Simulation summary

CCHCHCCHCO* → CHCCHCHC* + CO* on Rh(211) by optB88-vdW//rev-vdW-DF2 (remark: not checked against measurements) → reaction energy (each species adsorbed separately) -0.80 eV